RbNa2SbSeS3 (Cm) was studied in r2SCAN+SOC, where its formation enthalpy equals -1.0 eV atom⁻¹.
Within MACE-MPA-0 (machine-learned potential), Mo2Ru4CuAl (R-3m) is found to have a formation enthalpy of -0.1 eV atom⁻¹.
Ca4Ir2Pt2C3N (Fmmm) was studied in LAK (remark: doubtful: it includes the strain energy of another functional's geometry), where its formation enthalpy equals -0.5 eV atom⁻¹.
Within PET-OMAD-S+D3(BJ) (machine-learned potential), NaPt2Se3 (R-3m) (remark: doubtful: it relaxed to a cell whose proportions differ from the given one's by over 8%) is found to have a formation enthalpy of -0.5 eV atom⁻¹.
LaAgMg3In2 (P-4m2) was studied in r2SCAN+SOC, where its formation enthalpy equals -0.3 eV atom⁻¹.
Within BEEF-vdW, Ti4Ag3Hg (I4/mmm) is found to have a formation enthalpy of 0.2 eV atom⁻¹.
Within HSE06, WPdPt (Cmcm) is found to have a formation enthalpy of -0.3 eV atom⁻¹.
AlZr2Sn (I4/mmm) was studied in PBEsol, where its formation enthalpy equals -0.5 eV atom⁻¹.
BaPdSiGe2 (I4mm) was studied in HSE06, where its formation enthalpy equals -0.6 eV atom⁻¹.
PbGe8Si3 (P3m1) was studied in optB88-vdW, where its formation enthalpy equals 0.1 eV atom⁻¹.
Hf2Sn3S10 (P-3m1) was studied in optPBE-vdW, where its formation enthalpy equals -1.0 eV atom⁻¹.
Sn2AlTaO6 (R-3) was studied in MACE-MPA-0 (machine-learned potential), where its formation enthalpy equals -2.3 eV atom⁻¹.